DFT results

## monoclinic SeSn (No. 11)
DFT (r2SCAN) results
remark: The slope is steeper than 3 meV/K, far beyond any that we have tested, so it's doubtful; By 300 K the gap moves by over half of itself, which is too much for a theory of second order
slope of the CB edge energy vs. temperature at T = 300 K in a fixed cell: -3.42 meV/K
fixed-lattice zero-point renormalisation of the conduction band edge: -160 meV
CBM renormalization at 300 K without thermal expansion: -1054 meV

## chalcopyrite As₂GeMg
DFT (r2SCAN) results
temperature coefficient of the valence band edge at 300 K (fixed lattice): 0.16 meV/K
zero-point renormalization of the valence band maximum at fixed lattice parameters: 22 meV
fixed-lattice ΔE_VBM(300 K): 58 meV

## cubic AlIn₇P₈ (No. 216)
DFT (r2SCAN) results
slope of the CB edge energy vs. temperature at T = 300 K in a fixed cell: -0.16 meV/K
fixed-lattice zero-point renormalisation of the conduction band edge: -25 meV
CBM renormalization at 300 K without thermal expansion: -61 meV

## stannite Cu₂GeHgS₄ (No. 121)
DFT (r2SCAN) results
slope of the CB edge energy vs. temperature at T = 300 K in a fixed cell: -0.03 meV/K
fixed-lattice zero-point renormalisation of the conduction band edge: -21 meV
CBM renormalization at 300 K without thermal expansion: -22 meV

## wurtzite MgTe
DFT (r2SCAN) results
slope of the CB edge energy vs. temperature at T = 300 K in a fixed cell: -0.43 meV/K
fixed-lattice zero-point renormalisation of the conduction band edge: -44 meV
CBM renormalization at 300 K without thermal expansion: -147 meV

## monoclinic Al₃N₄Y (No. 8)
DFT (r2SCAN) results
temperature coefficient of the valence band edge at 300 K (fixed lattice): 0.43 meV/K
zero-point renormalization of the valence band maximum at fixed lattice parameters: 223 meV
fixed-lattice ΔE_VBM(300 K): 315 meV

## Zr2N2S (P63/mmc)
DFT (r2SCAN) results
temperature coefficient of the valence band edge at 300 K (fixed lattice): 0.01 meV/K
zero-point renormalization of the valence band maximum at fixed lattice parameters: 47 meV
fixed-lattice ΔE_VBM(300 K): 45 meV

## zincblende AlAs
DFT (r2SCAN) results
temperature coefficient of the valence band edge at 300 K (fixed lattice): 0.22 meV/K
zero-point renormalization of the valence band maximum at fixed lattice parameters: 44 meV
fixed-lattice ΔE_VBM(300 K): 90 meV